A Cl atom (bonded to W, and to 2 Rh of the surface; Cl-W 2.89 Å, Cl-surface Rh 2.43 to 2.45 Å) of intact adsorbed WOCl4 on adsorbate-free Rh(111) (surface coverage 1.01 nm⁻²) was studied in r2SCAN+rVV10 (remark: partly dissociated, with a bond stretched by over 18%; at best metastable, as a reacted form is lower), where its height above the topmost non-hydrogen atom of the adsorbate-free surface equals 2.1 angstrom.
Within r2SCAN, S substituting for Cu at the Σ5 (310)[001] symmetric tilt grain boundary in θ-CuAl2 (one solute atom per 0.91 nm²) (remark: not checked against measurements) is found to have a free-surface segregation energy from its most stable form, off the lattice sites beside an empty Cu site, in bulk CuAl2 (negative if bound) (solute at its most stable site on either fracture surface) of -2.51 eV.
An ordered monolayer of the amine C18H39N (R-NH2 → RNH2*, R = octadecyl) on uncovered (10-10) surface of hexagonal wurtzite-type ZnO (2.98 molecules per square nanometre, with 1 in the computational cell) was studied in BEEF-vdW on rev-vdW-DF2 geometries (remark: not checked against measurements), where its reaction energy per molecule relative to the uncoated surface and gas-phase molecules (negative = favorable) equals -2.24 eV.
A free-standing 1.24 nm thick (10-10) film of Ta2N [P-3m1] (14 atomic layers, both faces Ta-terminated and cut 0.89 Å above the next Ta layer, 300 K, current along [1-210]) was studied in r2SCAN (remark: not checked against measurements; magnetic here, unlike the bulk, perhaps spuriously; functionals differ widely on its moments), where its ballistic conductance per unit width equals 8.61 G₀/nm, its G_ballistic/A equals 0.537 ×10¹⁵ S/m², its ballistic conductance per unit area normalised by its bulk value equals 0.764, its conductivity relative to bulk at the same constant relaxation time equals 0.420 and its majority-spin fraction of the ballistic conductance equals 43 %.
Within LAK on r2SCAN geometries, an O atom (bonded to 1 In and 3 Zn at 1.94 to 2.10 Å) (the higher in coupling of 2 such) in amorphous In-Zn oxide (In:Zn = 1:2) (defect-free, quenched sample 4) (remark: such values missed their lab check; a learned potential made the glass) is found to have a C_Q (e²qQ/h) of ¹⁷O of -1.36 MHz.
Within PBEsol + Boltzmann transport with a constant mean free path, NiTa2Se7 [No. 12] (geometry optimized at the r²SCAN level, axis convention b < a < c) (remark: the same calculation in r2SCAN missed its lab check; without dispersion, so weakly bound layers or chains may lie too far apart; so anisotropic that a polycrystal's value can lie far from the mean) is found to have a direction-averaged ordinary low-field Hall coefficient RH at 295 K (negative for electrons) of 30.2 ×10⁻¹⁰ m³/C.
Within ωB97M-V/SMD//B3LYP-D4 with no outer waters, aqueous [Ce(C2F3O2)(H2O)8]²⁺ (tricapped trigonal prismatic, doublet, ligand bound by 1 carboxyl O; ligand, in any protonation state: trifluoroacetate) is found to have a partial charge on Ce from IAO population analysis of 1.49 e, an intrinsic atomic orbital charge on the trifluoroacetate ligand of -0.72 e, a mean IAO fragment charge per aquo ligand of 0.15 e, a most positive IAO partial charge among the hydrogen atoms of 0.428 e and a Nα − Nβ on Ce of 1.01.
the gas-phase oxidative addition Ru(C2H5)Cp(CO) + HF → RuH(C2H5)CpF(CO) was studied in ωB97X-D3(BJ), where its Ru partial charge in the first reactant (Hirshfeld scheme) equals 0.29 e, its internuclear distance of the reacting F–H bond in the second reactant equals 0.93 angstrom, its F-H Mayer BO (reacting bond, reactant 2) equals 0.97 and its Hirshfeld partial charge on the F atom of the second reactant equals -0.22 e.